When SnSb3 (space group Pmm2) is calculated with r2SCAN+rVV10, the mean Bader basin volume (Sn) is 26.4 Å³ and the mean Bader basin volume (Sb) is 30.4 Å³.
We ran r2SCAN+rVV10 on Y8SiP3Te4 (space group R-3m, #166) and found that its mean Bader basin volume (Y) is 16.1 Å³, its mean Bader basin volume (Si) is 34.1 Å³, its mean Bader basin volume (P) is 32.0 Å³ and its mean Bader basin volume (Te) is 39.4 Å³.
When La2Cu3Sn6 (space group Cmcm) is calculated with DFT-r2SCAN, the mean Bader basin volume (La) is 23.1 Å³, the mean Bader basin volume (Cu) is 16.6 Å³ and the mean Bader basin volume (Sn) is 27.7 Å³.
We ran DFT-r2SCAN on Co2NiSe4 (space group Fd-3m, #227) and found that its mean Bader basin volume (Ni) is 13.9 Å³, its mean Bader basin volume (Co) is 10.2 Å³ and its mean Bader basin volume (Se) is 21.1 Å³.
We ran r2SCAN+rVV10 on BiPb2Tl3Se6 (space group C2/m, #12) and found that its mean Bader basin volume (Tl) is 27.0 Å³, its mean Bader basin volume (Pb) is 25.0 Å³, its mean Bader basin volume (Bi) is 24.2 Å³ and its mean Bader basin volume (Se) is 30.8 Å³.
When Tl3CmBr6 (space group P21/c) is calculated with r2SCAN+rVV10, the mean Bader basin volume (Tl) is 32.0 Å³, the mean Bader basin volume (Cm) is 20.0 Å³ and the mean Bader basin volume (Br) is 39.0 Å³.
When LiPbInCl6 (space group P-31c) is calculated with r2SCAN+rVV10, the mean Bader basin volume (Li) is 3.6 Å³, the mean Bader basin volume (Pb) is 24.3 Å³, the mean Bader basin volume (In) is 13.5 Å³ and the mean Bader basin volume (Cl) is 31.0 Å³.
When Zn2AuPt (space group I4/mmm, #139) is calculated with DFT-r2SCAN, the mean Bader basin volume (Pt) is 19.1 Å³, the mean Bader basin volume (Au) is 18.4 Å³ and the mean Bader basin volume (Zn) is 10.9 Å³.
We ran r2SCAN+rVV10 on AgMgBaSb2 (space group I-4m2, #119) and found that its mean Bader basin volume (Ba) is 28.8 Å³, its mean Bader basin volume (Mg) is 7.2 Å³, its mean Bader basin volume (Ag) is 25.2 Å³ and its mean Bader basin volume (Sb) is 40.3 Å³.
When Na2ScPuO6 (space group R-3) is calculated with r2SCAN+U, the mean Bader basin volume (Na) is 8.5 Å³, the mean Bader basin volume (Sc) is 8.4 Å³, the mean Bader basin volume (Pu) is 12.9 Å³ and the mean Bader basin volume (O) is 14.8 Å³.
When K2Pd3As (space group R-3m) is calculated with DFT-r2SCAN, the mean Bader basin volume (K) is 16.6 Å³, the mean Bader basin volume (Pd) is 21.1 Å³ and the mean Bader basin volume (As) is 21.5 Å³.
When HoPr2Rb3Te6 (space group C2/m, #12) is calculated with r2SCAN+rVV10, the mean Bader basin volume (Rb) is 29.8 Å³, the mean Bader basin volume (Pr) is 22.4 Å³, the mean Bader basin volume (Ho) is 17.8 Å³ and the mean Bader basin volume (Te) is 51.4 Å³.
When Nb5EuK2O15 (space group Pbam, #55) is calculated with DFT-r2SCAN, the mean Bader basin volume (K) is 18.7 Å³, the mean Bader basin volume (Eu) is 14.6 Å³, the mean Bader basin volume (Nb) is 9.0 Å³ and the mean Bader basin volume (O) is 14.2 Å³.
We ran r2SCAN+U on NiBiAgF6 (space group P-31c, #163) and found that its mean Bader basin volume (Ag) is 20.6 Å³, its mean Bader basin volume (Bi) is 18.4 Å³, its mean Bader basin volume (Ni) is 8.9 Å³ and its mean Bader basin volume (F) is 14.7 Å³.
We ran DFT-r2SCAN on AuPt4La2Sb3 (space group P-4m2, #115) and found that its mean Bader basin volume (La) is 22.6 Å³, its mean Bader basin volume (Pt) is 23.6 Å³, its mean Bader basin volume (Au) is 21.5 Å³ and its mean Bader basin volume (Sb) is 21.2 Å³.
When MgHo (space group Pm-3m, #221) is calculated with DFT-r2SCAN, the mean Bader basin volume (Ho) is 26.3 Å³ and the mean Bader basin volume (Mg) is 27.5 Å³.
When Rb4P2S6 (space group P21/c) is calculated with r2SCAN+rVV10, the mean Bader basin volume (Rb) is 28.4 Å³, the mean Bader basin volume (P) is 10.9 Å³ and the mean Bader basin volume (S) is 35.2 Å³.
When Ga3NiSr2Ge4 (space group P-4m2, #115) is calculated with DFT-r2SCAN, the mean Bader basin volume (Sr) is 19.0 Å³, the mean Bader basin volume (Ni) is 17.2 Å³, the mean Bader basin volume (Ga) is 18.7 Å³ and the mean Bader basin volume (Ge) is 23.1 Å³.
When MgZn2N2 (space group P-3m1) is calculated with DFT-r2SCAN, the mean Bader basin volume (Mg) is 5.0 Å³, the mean Bader basin volume (Zn) is 10.4 Å³ and the mean Bader basin volume (N) is 14.3 Å³.
When TaNbInC (space group P-3m1) is calculated with DFT-r2SCAN, the mean Bader basin volume (Ta) is 14.6 Å³, the mean Bader basin volume (Nb) is 14.3 Å³, the mean Bader basin volume (In) is 22.4 Å³ and the mean Bader basin volume (C) is 11.3 Å³.
We ran DFT-r2SCAN on PtNi7 (space group Fm-3m, #225) and found that its mean Bader basin volume (Ni) is 10.6 Å³ and its mean Bader basin volume (Pt) is 16.1 Å³.
When Ga3Pd2Y (space group P6/mmm, #191) is calculated with DFT-r2SCAN, the mean Bader basin volume (Y) is 16.0 Å³, the mean Bader basin volume (Pd) is 19.1 Å³ and the mean Bader basin volume (Ga) is 16.5 Å³.
We ran DFT-r2SCAN on Mg2K2TeO6 (space group C2/m, #12) and found that its mean Bader basin volume (K) is 18.2 Å³, its mean Bader basin volume (Mg) is 4.8 Å³, its mean Bader basin volume (Te) is 8.6 Å³ and its mean Bader basin volume (O) is 15.7 Å³.
We ran DFT-r2SCAN on Al3Ca5 (space group I4/mcm, #140) and found that its mean Bader basin volume (Ca) is 18.0 Å³ and its mean Bader basin volume (Al) is 53.1 Å³.
When In3PdY3Si2 (space group P-62m, #189) is calculated with DFT-r2SCAN, the mean Bader basin volume (Y) is 16.5 Å³, the mean Bader basin volume (Pd) is 22.8 Å³, the mean Bader basin volume (In) is 22.8 Å³ and the mean Bader basin volume (Si) is 27.2 Å³.
We ran DFT-r2SCAN on Nd5O10Te2Cl3 (space group C2/m, #12) and found that its mean Bader basin volume (Nd) is 17.0 Å³, its mean Bader basin volume (Te) is 19.3 Å³, its mean Bader basin volume (Cl) is 32.0 Å³ and its mean Bader basin volume (O) is 14.8 Å³.
We ran r2SCAN+U on CrPbF4 (space group I4/mcm, #140) and found that its mean Bader basin volume (Pb) is 20.1 Å³, its mean Bader basin volume (Cr) is 12.5 Å³ and its mean Bader basin volume (F) is 14.6 Å³.
When Pd5SbTe (space group P4/mmm, #123) is calculated with DFT-r2SCAN, the mean Bader basin volume (Pd) is 17.3 Å³, the mean Bader basin volume (Sb) is 18.0 Å³ and the mean Bader basin volume (Te) is 20.7 Å³.
We ran DFT-r2SCAN on Hf3Pd2PtAl3 (space group P-6) and found that its mean Bader basin volume (Hf) is 14.1 Å³, its mean Bader basin volume (Pd) is 27.2 Å³, its mean Bader basin volume (Pt) is 28.9 Å³ and its mean Bader basin volume (Al) is 10.1 Å³.
We ran r2SCAN+rVV10 on NbTiSe4 (space group P2/m, #10) and found that its mean Bader basin volume (Ti) is 9.6 Å³, its mean Bader basin volume (Nb) is 13.3 Å³ and its mean Bader basin volume (Se) is 27.4 Å³.
We ran r2SCAN+U+rVV10 on VOBrCl (space group C2, #5) and found that its mean Bader basin volume (V) is 8.3 Å³, its mean Bader basin volume (O) is 13.8 Å³, its mean Bader basin volume (Br) is 30.8 Å³ and its mean Bader basin volume (Cl) is 27.2 Å³.
We ran r2SCAN+rVV10 on C11H14N2O4 (space group P-1, #2) and found that its mean Bader basin volume (C) is 9.1 Å³, its mean Bader basin volume (H) is 5.9 Å³, its mean Bader basin volume (O) is 15.8 Å³ and its mean Bader basin volume (N) is 10.0 Å³.